formula, space group, method, volume [Å³ per atom]
C5Ge4Si, No. 160, r2SCAN+rVV10, 13